Computed values

We ran r2SCAN+rVV10 on the (0001) facet of Mo2Al2GaBi3Se13 (P312, trigonal) and found that its ionization potential (IP) is 4.5 eV.